{"formula": "GaBP2", "sg": "R3m", "xc": "PBE", "remark": "doubtful: it includes the strain energy of another functional's geometry", "formation energy [eV per atom]": -0.14}